Computed values

formula	system	theory	remark	result
bare Mo(110) surface	reaction MoO2Cl2 → MoO2Cl* + Cl* at a full inhibitor layer of butanal (bound by butanal → C4H7O* + ½ H2; 5.9 per nm²), 1.54 nm² periodic slab, gas held at 10 Pa	transition-state theory on rev-vdW-DF2//r2SCAN+rVV10	not checked against measurements; from a constrained structure, not a true saddle; the adsorbed precursor is ionized, so this holds only at about one per cell; the inhibitors move aside, over an unknown barrier; the product can fall back, so it assumes a further step that takes 1 s; with estimated vibrations	log10 of the site-normalised net rate (s⁻¹) at 250 °C, parallel reactions not considered -22.3; log10 of the site-normalised net rate (s⁻¹) at 400 °C, parallel reactions not considered -20.5; log10 of the site-normalised net rate (s⁻¹) at 550 °C, parallel reactions not considered -19.3
bare Ru(0001) surface	reaction [C4H7O2]* + Hf(NMe2)4 → NMe2* + [C4H7O2]Hf(NMe2)3* (Hf(NMe2)4 = tetrakis(dimethylamido)hafnium) at a full inhibitor layer of butanoic acid (bound by nPrCOOH → C4H7O2* + ½ H2; 6.3 per nm²), less one molecule per cell,, 1.57 nm² periodic slab, gas held at 10 Pa	transition-state theory on r2SCAN+rVV10	not checked against measurements; from a constrained structure, not a true saddle; the final products' energy is unknown; with estimated vibrations	log10 of the site-normalised net rate (s⁻¹) at 150 °C, parallel reactions not considered -66.9; log10 of the site-normalised net rate (s⁻¹) at 250 °C, parallel reactions not considered -55.4; log10 of the site-normalised net rate (s⁻¹) at 350 °C, parallel reactions not considered -47.5
bare Cu(111) surface	reaction [C4H10O3P]* + HfCl4 → Cl* + [C4H10O3P]HfCl3* at a full inhibitor layer of butylphosphonic acid (bound by BuPO3H2 → PC4H10O3* + ½ H2; 5.4 per nm²), 1.48 nm² periodic slab, gas held at 10 Pa	transition-state theory on r2SCAN+rVV10	not checked against measurements; a higher saddle may lie on the way; an inhibitor lifts off the surface, over an unknown barrier; from a constrained structure, not a true saddle; includes a rearrangement of the surface; the product can fall back, so it assumes a further step that takes 1 s; the top may be a constrained point on the way into the layer; with estimated vibrations	log10 of the site-normalised net rate (s⁻¹) at 150 °C, parallel reactions not considered -11.6; log10 of the site-normalised net rate (s⁻¹) at 250 °C, parallel reactions not considered -11.9; log10 of the site-normalised net rate (s⁻¹) at 350 °C, parallel reactions not considered -12.0
bare W(110) surface	reaction HfCpCl3 → Hf(C5H5)Cl2* + Cl* (HfCpCl3 = trichloro(cyclopentadienyl)hafnium) at a full inhibitor layer of aniline (bound by aniline → C6H6N* + ½ H2; 2.0 per nm²), 1.48 nm² periodic slab, gas held at 10 Pa	transition-state theory on optB88-vdW//r2SCAN+rVV10	not checked against measurements; from a constrained structure, not a true saddle; the product can fall back, so it assumes a further step that takes 1 s; with estimated vibrations	log10 of the site-normalised net rate (s⁻¹) at 150 °C, parallel reactions not considered -5.8; log10 of the site-normalised net rate (s⁻¹) at 250 °C, parallel reactions not considered -7.5; log10 of the site-normalised net rate (s⁻¹) at 350 °C, parallel reactions not considered -8.7
methylated a-SiO2 (SiOCH model) with 2.8 Si-CH3 and 1.4 OH per nm²	reaction O-H* + Mo(NtBu)2(NMe2)2 → O-Mo(NtBu)(NHtBu)(NMe2)2* (Mo(NtBu)2(NMe2)2 = bis(tert-butylimido)bis(dimethylamido)molybdenum), 1.45 nm² periodic slab, gas held at 10 Pa	transition-state theory on ωB97M-V//r2SCAN+rVV10	r2SCAN+rVV10 missed its lab check on sticking probabilities; one patch of a glass that a learned potential made; the product can fall back, so it assumes a further step that takes 1 s; the slab may have a lower form; with estimated vibrations	log10 of the site-normalised net rate (s⁻¹) at 150 °C, parallel reactions not considered -1.4; log10 of the site-normalised net rate (s⁻¹) at 250 °C, parallel reactions not considered -4.5; log10 of the site-normalised net rate (s⁻¹) at 350 °C, parallel reactions not considered -6.5; log10 of the site-normalised net rate (s⁻¹) at 450 °C, parallel reactions not considered -8.0
beta-Si3N4 (0001) with 6.0 OH and 6.0 NH groups per nm²	reaction Mo(MeCp)(CO)2(NO) → Mo(MeCp)(CO)(NO)* + CO (Mo(MeCp)(CO)2(NO) = dicarbonyl(methylcyclopentadienyl)(nitrosyl)molybdenum), 1.50 nm² periodic slab, gas held at 10 Pa	transition-state theory on ωB97M-V//r2SCAN+rVV10	r2SCAN+rVV10 missed its lab check on sticking probabilities; a lower path may exist; the slab has a lower form; with estimated vibrations	log10 of the site-normalised net rate (s⁻¹) at 150 °C, parallel reactions not considered -7.3; log10 of the site-normalised net rate (s⁻¹) at 250 °C, parallel reactions not considered -6.2; log10 of the site-normalised net rate (s⁻¹) at 350 °C, parallel reactions not considered -5.4; log10 of the site-normalised net rate (s⁻¹) at 450 °C, parallel reactions not considered -4.8
TiN(100) (clean surface)	reaction Ru(dmbd)(CO)3 → Ru(dmbd)(CO)2* + CO* (Ru(dmbd)(CO)3 = tricarbonyl(2,3-dimethylbutadiene)ruthenium) at a full inhibitor layer of pyridine (bound by pyridine → C5H4N* + ½ H2; 4.5 per nm²), less one molecule per cell,, 1.78 nm² periodic slab, gas held at 10 Pa	transition-state theory on r2SCAN+rVV10	not checked against measurements; its electronic state is in doubt; the product can fall back, so it assumes a further step that takes 1 s; with estimated vibrations	log10 of the site-normalised net rate (s⁻¹) at 150 °C, parallel reactions not considered -18.4; log10 of the site-normalised net rate (s⁻¹) at 250 °C, parallel reactions not considered -18.0; log10 of the site-normalised net rate (s⁻¹) at 350 °C, parallel reactions not considered -17.7
amorphous TiO2 with 4.1 OH/nm²	reaction C4H10O3P* + H2 → BuPO3H2 + H* at a full inhibitor layer of butylphosphonic acid (bound by BuPO3H2 + OH* → PC4H10O3* + H2O; 3.4 per nm²), 1.46 nm² periodic slab, gas held at 10 Pa	transition-state theory on rev-vdW-DF2//r2SCAN+rVV10	r2SCAN+rVV10 missed its lab check on layers' densities and losses; a lower path may exist; no saddle was found; one patch of a glass that a learned potential made; the loss may only thin the layer	log10 of the site-normalised net rate (s⁻¹) at 150 °C, parallel reactions not considered -27.8; log10 of the site-normalised net rate (s⁻¹) at 250 °C, parallel reactions not considered -20.5; log10 of the site-normalised net rate (s⁻¹) at 350 °C, parallel reactions not considered -15.5; log10 of the site-normalised net rate (s⁻¹) at 450 °C, parallel reactions not considered -12.0
amorphous Ta2O5 with 4.7 OH/nm²	reaction O-H* + Ru(EtCp)2 → O-Ru(EtCp)* + EtCpH (Ru(EtCp)2 = bis(ethylcyclopentadienyl)ruthenium) at a full inhibitor layer of butylphosphonic acid (bound by BuPO3H2 + OH* → PC4H10O3* + H2O; 4.7 per nm²), less one molecule per cell,, 1.27 nm² periodic slab, gas held at 10 Pa	transition-state theory on rev-vdW-DF2//r2SCAN+rVV10	not checked against measurements; from a constrained structure, not a true saddle; one patch of a glass that a learned potential made; the reference layer relaxed to a lower form; the separated products may be too high; the slab has a lower form; with estimated vibrations	log10 of the site-normalised net rate (s⁻¹) at 150 °C, parallel reactions not considered -34.1; log10 of the site-normalised net rate (s⁻¹) at 250 °C, parallel reactions not considered -28.0; log10 of the site-normalised net rate (s⁻¹) at 350 °C, parallel reactions not considered -23.9
amorphous HfO2 with 6.7 OH/nm²	reaction O-H* + MoCl5 → O-MoCl4* + HCl, 1.19 nm² periodic slab, gas held at 10 Pa	transition-state theory on HSE06-D3(BJ)//r2SCAN+rVV10	r2SCAN+rVV10 missed its lab check on sticking probabilities; includes a rearrangement of the surface; one patch of a glass that a learned potential made; other bonds change too; the saddle may be that of another motion; with estimated vibrations	log10 of the site-normalised net rate (s⁻¹) at 150 °C, parallel reactions not considered 3.6; log10 of the site-normalised net rate (s⁻¹) at 250 °C, parallel reactions not considered 4.1; log10 of the site-normalised net rate (s⁻¹) at 350 °C, parallel reactions not considered 4.1; log10 of the site-normalised net rate (s⁻¹) at 450 °C, parallel reactions not considered 4.1
amorphous Al2O3 with 7.2 OH per nm²	reaction O-H* + MoO2Cl2 → O-MoO2Cl* + HCl at a full inhibitor layer of hexanethiol (bound by HexSH + OH* → C6H13S* + H2O; 4.5 per nm²), less one molecule per cell,, 1.11 nm² cell, gas at 10 Pa	transition-state theory on r2SCAN+rVV10	not checked against measurements; from a constrained structure, not a true saddle; one patch of a glass that a learned potential made; the separated products may be too high; the slab has a lower form; with estimated vibrations	log10 of the site-normalised net rate (s⁻¹) at 250 °C, parallel reactions not considered -4.8; log10 of the site-normalised net rate (s⁻¹) at 400 °C, parallel reactions not considered -3.8; log10 of the site-normalised net rate (s⁻¹) at 550 °C, parallel reactions not considered -3.1
hydroxylated (-111) surface of monoclinic ZrO2, with 4.5 bridging OH groups per nm²	reaction Ru(tmm)(CO)3 → Ru(tmm)(CO)2* + CO (Ru(tmm)(CO)3 = tricarbonyl(trimethylenemethane)ruthenium) at a full inhibitor layer of butanal (bound by butanal + H* → C4H9O*; 3.0 per nm²), less one molecule per cell,, 1.33 nm² periodic slab, gas held at 10 Pa	transition-state theory on rev-vdW-DF2//r2SCAN+rVV10	not checked against measurements; with estimated vibrations	log10 of the site-normalised net rate (s⁻¹) at 150 °C, parallel reactions not considered -14.9; log10 of the site-normalised net rate (s⁻¹) at 250 °C, parallel reactions not considered -12.3; log10 of the site-normalised net rate (s⁻¹) at 350 °C, parallel reactions not considered -10.5